DD-PBE0 on HSE06 geometries run on h-boron nitride (space group P6₃/mmc), substitutional Mg on the B site next to substitutional O on the N site (Mg(B)–O(N)), at the measured lattice, charge -1, spin 1/2, about Cs symmetry, nucleus: Mg with 3 N at 1.92 to 2.29 Å and 1 O at 2.01 Å, part of the defect, 2.39 Å from the atom with the most spin finished: quadrupole coupling eQVzz/h of ²⁵Mg = 15.8 MHz, net spin on the atom (in its Voronoi cell) = 0.168 electrons
DD-PBE0 on HSE06 geometries run on alpha-alumina, substitutional Mg on the Al site next to substitutional Si on the Al site (Mg(Al)–Si(Al)), charge -1, spin 1/2, about C1 symmetry, nucleus: Mg with 6 O at 1.94 to 2.09 Å, part of the defect, 3.11 Å from the atom with the most spin (remark: this charge is never the stable one) finished: quadrupole coupling eQVzz/h of ²⁵Mg = 3.53 MHz, net spin on the atom (in its Voronoi cell) = 0.001 electrons